Simulation summary

We ran GGA-PBEsol on the Al2 Cu1 Ni1(110) surface (P4/mmm, No. 123) (8.2 Å slab) and found that its surface formation energy is 1.5 J/m^2.

When the Co1 Ga4 Ir1 Sc2(010) surface (Amm2, No. 38) (6.1 Å slab) is calculated with PET-OMat-S (machine-learned potential), the surface formation energy is 1.4 J/m^2.

When the Br1 Eu2 H3(11-20) surface (P-3m1, No. 164) (5.9 Å slab) is calculated with SevenNet-l3i5+D3(BJ) (machine-learned potential), the surface formation energy is 0.6 J/m^2.

We ran mBEEF on the (100) surface plane of cesium tetrafluoroantimonate(III) (C2, No. 5) (7.5 Å slab) (remark: doubtful: it includes the strain energy of another functional's geometry) and found that its surface formation energy is 0.1 J/m^2.

When the Ag2 Ba1 Hf1 Se4(100) surface (I222, No. 23) (10.0 Å slab) is calculated with DFT-LDA (remark: doubtful: it includes the strain energy of another functional's geometry), the surface formation energy is 0.5 J/m^2.

When the Al3 Nb2 Ru1(10-10) surface (P63/mmc, No. 194) (13.4 Å slab) is calculated with HSE (remark: doubtful: it includes the strain energy of another functional's geometry), the surface formation energy is 1.9 J/m^2.

We ran GGA-PBEsol on the C2 Hf1 Ti2(11-20) surface (R-3m, No. 166) (6.3 Å slab) and found that its surface formation energy is 3.1 J/m^2.

When the In1 Sc1 Se2(11-20) surface (R-3m, No. 166) (9.6 Å slab) is calculated with DFT-LDA (remark: doubtful: it includes the strain energy of another functional's geometry), the surface formation energy is 0.8 J/m^2.

We ran r²SCAN on the Nb1 Ti1 V1(110) surface (P4/nmm, No. 129) (4.5 Å slab) and found that its surface formation energy is 2.2 J/m^2.

We ran WC on the (110) surface of LiScAuAl (F-43m) (9.0 Å film) (remark: doubtful: it includes the strain energy of another functional's geometry) and found that its surface formation energy is 1.5 J/m^2.

We ran HSE on the Mn1 Mo1 Nb1 Ta1(110) surface (F-43m, No. 216) (8.8 Å slab) (remark: doubtful: it includes the strain energy of another functional's geometry) and found that its surface formation energy is 3.0 J/m^2.

When the Ag1 Al3 Y4(110) surface (P4/mmm, No. 123) (12.6 Å slab) is calculated with GGA-PBEsol, the surface formation energy is 1.2 J/m^2.

We ran r²SCAN on the (110) surface of ZrNi2Sn (Fm-3m) (6.6 Å film) and found that its surface formation energy is 1.6 J/m^2.

We ran PET-OMat-S (machine-learned potential) on the Ag1 Pt1(0001) surface (R-3m, No. 166) (9.4 Å slab) and found that its surface formation energy is 0.9 J/m^2.

When the Ga1 In2 P2 Sb1(100) surface (I-4m2, No. 119) (4.2 Å slab) is calculated with r2SCAN+rVV10, the surface formation energy is 0.6 J/m^2.

When the Al1 Y3(111) surface (Pm-3m, No. 221) (10.9 Å slab) is calculated with r2SCAN+rVV10 (remark: doubtful: it includes the strain energy of another functional's geometry), the surface formation energy is 1.2 J/m^2.